Simulation summary

With r²SCAN+rVV10, we obtain for the (210) surface of NbTe4 in P4/mcc (ending in Te over Te, half a plane of Te and Te) a surface energy γ of 0.31 J/m2.
With HSE06, we obtain for O replacing As (O(As)) in HgIn4As4Se in R3m (Wyckoff position 3a (0, 0, 0.05)) a (+/0) thermodynamic transition level above the valence band edge of 0.30 eV and a donor ionization energy (+/0) of 0.00 eV.
Calculations on a (001)-oriented surface of nickel titanium sulfide (NiTi4S8) in C2/m (terminated by 2 S over 2 Ti) with r2SCAN yield an E_vac − EF of 5.76 eV.
With r²SCAN with HSE06 band edges, we obtain for Ga on the Y site (Ga(Y)) in perovskite YGaO3 (remark: further charges may be stable) a free-to-bound emission linewidth at room temperature (hole capture in charge state -2) of 0.72 eV.
With r²SCAN+rVV10, we obtain for palladium iridium selenide (PdIrSe4) in P2/m an E_exf of 45.6 meV/Å^2, an exfoliation energy of 183 meV/atom, a monolayer density of states at the Fermi level of 0.63 per eV per atom and a work function of the layer of 5.68 eV.
Calculations on a (121)-oriented surface of palladium antimonide (Pd4Sb) in I4/m (terminated by Pd4Sb over Pd4Sb) with r2SCAN yield an out-of-plane displacement of outer antimony atoms (positive away from the slab centre) of -0.04 Å.
With r2SCAN, we obtain for the (01-15) surface of YFe2O4 in R-3m (ending in Fe over O, O and Y) an E_vac − EF of 3.82 eV.
With r2SCAN, we obtain for a (11-2)-oriented surface of YSc3(BO3)4 in P-1 (terminated by 4 O over YSc3B4O4, from the bulk band edges) a CBM depth below vacuum of 2.55 eV.
Calculations on Sc2SbTe in P63/mmc with r²SCAN+rVV10 yield a minimum Sc–Sb interatomic distance of 2.87 Å and a minimum Sc–Te interatomic distance of 2.99 Å.
With r2SCAN, we obtain for In migration by the interstitial mechanism in ZrO2 (monoclinic, charge +1) (remark: this method missed its lab check) a diffusion barrier in the (1 0 0) plane of 2.11 eV.
With r2SCAN, we obtain for a (010)-oriented surface of lanthanum tantalate in C2/c (terminated by 2 O over La) an out-of-plane displacement of outer oxygen atoms (positive away from the slab centre) of -0.04 Å.
With HSE06, we obtain for migration of the Ge(La)–V(La) pair in lanthanum oxide (hexagonal, q = -2) (remark: The lowest form's or the saddle's largest moves, in the smaller cell and then in HSE06, add up to over 0.8 Å, so HSE06's value is less sure; this method missed its lab check) a diffusion barrier in the (0 0 1) plane of 1.91 eV.
Calculations on a H interstitial (H(i)) in gallium aluminum nitride (Ga2AlN3) in Imm2 with HSE06 yield a (+/-) thermodynamic transition level above the valence band edge of 2.85 eV and a (+/-) thermodynamic transition level below the conduction band edge of 0.92 eV.
Calculations on the (111) surface of TaMoO4 in Cmmm (ending in 2 O over TaMo, from the bulk band edges) with HSE06 yield an E_vac − E_VBM of 5.18 eV.
Calculations on a (100)-oriented surface of barium holmium indium selenide (Ba2HoInSe5) in Cmc21 (terminated by a half layer of Ba2HoInSe5 over Ba2HoInSe5, from the bulk band edges) with r²SCAN+rVV10 (remark: 4f levels left out) yield a CBM depth below vacuum of 3.43 eV.
Calculations on a neutral S vacancy in Ag2HgGeS4 in Pc (site 2a at 0.83 0.33 0.73, S-rich) with r2SCAN yield a formation energy before relaxation of 2.76 eV and a Δμ_tot of 0.0 μB.